Simulation summary

## one V atom on free-standing monolayer 1T-PtSe2 with one Se vacancy in the upper face, at the transition state for passing through
r2SCAN+rVV10 results
remark: the spin state depends on the k-mesh
Hirshfeld moment of V: 2.36 μB
net spin moment: 1 μB